Computed values

## CoNiZnSn (space group F-43m, #216)
r²SCAN results
average partial charge on cobalt by Bader partitioning: -0.16 e
average partial charge on nickel by Bader partitioning: -0.37 e
average partial charge on zinc by Bader partitioning: 0.28 e
average partial charge on tin by Bader partitioning: 0.26 e

## UMnB4 (space group Pbam, #55)
r²SCAN results
average partial charge on uranium by Bader partitioning: 1.68 e
average partial charge on manganese by Bader partitioning: 0.61 e
average partial charge on boron by Bader partitioning: -0.57 e